Computed values

Randomly placed Si vacancies in CoSi in P213 (6.2 per 100 lattice sites, or 12% of the Si sites, begun with parallel moments) was studied in GGA-PBEsol (remark: not fully relaxed), where its typical Si–Si NN distance equals 2.66 Å, its typical nearest-neighbor distance from Si to Co equals 2.25 Å and its typical Co–Co NN distance equals 2.64 Å.